| Crystal | Symmetry | Case | Functional | Remark | Result | lab value |
|---|---|---|---|---|---|---|
| Rh2O3 | R-3c | - | r2SCAN meta-GGA | - | average phonon frequency of the Rh atoms 253 cm^-1; average phonon frequency of the O atoms 520 cm^-1 | - |
| Ba2VO(PO4)2 | C2/c | - | r2SCAN+U and HSE06 | - | high-frequency dielectric constant 2.81; ionic dielectric constant 5.78; n 1.68; birefringence 0.037; below-gap reflectance 0.064; electronic polarisability 19.2 Å³ per formula unit | - |
| GaAlSe3 | Cmc21 | - | r2SCAN and r2SCAN+rVV10 | signs depend on the cell's orientation | electro-optic coefficient r33 -1.60 pm/V; electro-optic coefficient r23 1.31 pm/V; electro-optic coefficient r42 0.44 pm/V; electro-optic coefficient r13 0.13 pm/V; electro-optic coefficient r51 0.05 pm/V | - |
| cubic Na3Sb | Fm-3m | - | r2SCAN with spin–orbit coupling | The undoped crystal's own electrons and holes change the coefficient by 10 μV/K or more up to 10¹⁸ per cm³ at 900 K, and the second set's often at heavier doping and lower temperature too. Those values hang on the gap, and on giving electrons and holes the same relaxation time. r2SCAN usually makes a gap too narrow. HSE06 gives these bands a gap of 0.96 eV | undoped Seebeck coefficient at 600 K -585 μV K⁻¹; undoped Seebeck coefficient at 900 K -408 μV K⁻¹ | - |
| La4CuO7 | C2/m | at 600 K | r2SCAN meta-GGA | - | force from third-order IFCs as % of that from second-order IFCs at classical thermal displacements 21; Γ_4ph as a percentage of Γ_total for heat-carrying phonons 18; coherences' conductivity κ_C as a percentage of total lattice thermal conductivity 27 | - |
| trisilver phosphate | Pmn21 | p-type conduction | HSE06 with spin–orbit coupling | - | thermoelectric power at 600 K and a carrier density of 1e+18 cm⁻³ 811 μV K⁻¹; thermoelectric power at 600 K and a carrier density of 1e+19 cm⁻³ 613 μV K⁻¹; thermoelectric power at 600 K and a carrier density of 1e+20 cm⁻³ 415 μV K⁻¹; thermoelectric power at 600 K and a carrier density of 1e+21 cm⁻³ 219 μV K⁻¹ | - |
| boron nitride | Fmm2 | - | r2SCAN and r2SCAN+rVV10 | - | low-frequency dielectric constant 5.2 | BN (cubic): static permittivity 7.1 (polycrystal, 298 K, hot-pressed compact of crystallites, infrared reflectivity oscillator analysis) |
| Ba2CaCuMn2F14 | C2/c | at 300 K | r2SCAN+U | - | force from third-order IFCs as % of that from second-order IFCs at classical thermal displacements 20; Γ_4ph as a percentage of Γ_total for heat-carrying phonons 12; coherences' conductivity κ_C as a percentage of total lattice thermal conductivity 36 | - |
| BeIn2S4 | I-42m | at 300 K | r2SCAN meta-GGA | - | lattice thermal conductivity κ_L 11 W/(m·K); κ_L (isotopically pure) 11 W/(m·K); phonon thermal conductivity for a grain size of 100 nm 4.2 W/(m·K); lattice component of thermal diffusivity 7.1 mm²/s; isochoric heat capacity per unit volume 1.57 MJ/(m³ K); specific-heat-weighted anharmonic phonon linewidth in percent of frequency 1.2 | - |
| PtSnS4 | P2/m | - | r2SCAN+rVV10 | - | average phonon frequency of the Pt atoms 152 cm^-1; average phonon frequency of the Sn atoms 146 cm^-1; average phonon frequency of the S atoms 279 cm^-1 | - |
| MgNiAl4O8 | R3m | - | r2SCAN+U and HSE06 | - | centre of the most intense infrared absorption band 484 cm^-1; absolute infrared intensity of the most intense band 2482 km/mol; summed IR intensity ΣI_IR 9785 km/mol; highest polar LO phonon frequency 847 cm^-1 | - |
| Cu2CdSiSe4 | I-42m | - | r2SCAN meta-GGA | - | low-frequency dielectric constant 11.2 | - |
| full-Heusler Co2VGa | - | - | r2SCAN meta-GGA | - | upper limit of the phonon spectrum 302 cm^-1; average phonon frequency 214 cm^-1; Debye characteristic temperature from the first moment of the phonon spectrum 410 K; maximum phonon gap 0 cm^-1; zero-point energy (ZPE) 39.7 meV/atom; constant-volume specific heat (Cv, 298 K) 0.381 J/g·K | - |
| Cd4TeSe3 | Pmm2 | - | r2SCAN+rVV10 | - | vibrational Helmholtz free energy at 50 K 20 meV/atom; vibrational Helmholtz free energy at 100 K 12 meV/atom; vibrational Helmholtz free energy at 200 K -17 meV/atom; vibrational Helmholtz free energy at 298 K -57 meV/atom; vibrational Helmholtz free energy at 600 K -226 meV/atom; vibrational Helmholtz free energy at 1000 K -509 meV/atom | - |
| RuAsP | Pmn21 | at 300 K | r2SCAN meta-GGA | - | intragranular κ_lat along the a axis (grain size 100 nm) 20 W/(m·K); κ_L along b in a single 100 nm grain 15 W/(m·K); grain-interior phonon thermal conductivity parallel to c at 100 nm grain size 17 W/(m·K) | - |
| CeSF | P4/nmm | at 600 K | r2SCAN meta-GGA | - | phonon frequency below which 50% of the heat is carried 66 cm^-1; phonon frequency below which 90% of the heat is carried 197 cm^-1 | - |
| Cu2GaAlSe4 | I-4 | - | r2SCAN with spin–orbit coupling | The undoped crystal's own electrons and holes change the coefficient by 10 μV/K or more up to 10¹⁸ per cm³ at 900 K, and the second set's often at heavier doping and lower temperature too. Those values hang on the gap, and on giving electrons and holes the same relaxation time. r2SCAN usually makes a gap too narrow. HSE06 gives these bands a gap of 1.73 eV | intrinsic electrical conductivity in the a direction divided by the relaxation time at 600 K 0.00035 ×10¹⁸ per Ω m s; intrinsic electrical conductivity in the a direction divided by the relaxation time at 900 K 0.016 ×10¹⁸ per Ω m s; σ_cc/τ at zero doping and T = 600 K 0.00036 ×10¹⁸ per Ω m s; σ_cc/τ at zero doping and T = 900 K 0.017 ×10¹⁸ per Ω m s | - |
| M-type lutetium orthotantalate | C2/c | - | r2SCAN meta-GGA | without LO-TO splitting | highest phonon wavenumber at q = 0 (without LO–TO splitting) 824 cm^-1 | - |
| beta-NaFeO2-type lithium indium disulfide | - | - | r2SCAN meta-GGA | - | enthalpy of formation -1.14 eV per atom | - |
| LiNbO3-type manganese metastannate | - | - | r2SCAN+U | - | square root of the c-axis mean-square displacement (MSD) of Mn at 298 K 0.086 Å; root-mean-square displacement of manganese perpendicular to the c axis at 298 K 0.072 Å; square root of the c-axis mean-square displacement (MSD) of Sn at 298 K 0.058 Å; root-mean-square displacement of tin perpendicular to the c axis at 298 K 0.055 Å; square root of the c-axis mean-square displacement (MSD) of O at 298 K 0.083 Å; root-mean-square displacement of oxygen perpendicular to the c axis at 298 K 0.073 Å | - |
| Bi4SnSe7 | P-3m1 | - | r2SCAN+rVV10 | - | calculated VBM–CBM gap 0.56 eV | - |
| Sc2Se2S | C2/m | p-type conduction | HSE06 with spin–orbit coupling | - | thermoelectric power at room temperature and a carrier density of 1e+18 cm⁻³ 440 μV K⁻¹; thermoelectric power at room temperature and a carrier density of 1e+19 cm⁻³ 250 μV K⁻¹; thermoelectric power at room temperature and a carrier density of 1e+20 cm⁻³ 96 μV K⁻¹; thermoelectric power at room temperature and a carrier density of 1e+21 cm⁻³ 30 μV K⁻¹ | - |
| SrCaSe2 | R-3m | at 300 K | r2SCAN+rVV10 | - | lattice thermal conductivity (κ_l) along [100] 9.6 W/(m·K); phonon thermal conductivity along b 9.6 W/(m·K); κ_L,c 10 W/(m·K) | - |
| ZnGaON | Pca21 | - | r2SCAN meta-GGA | - | C44 59.1 GPa; C55 68.5 GPa; C66 65.5 GPa | - |